First-principles data

Al₅CoHf [P4/mmm]; BEEF-vdW; average volume per atom: 16.1 Å³ per atom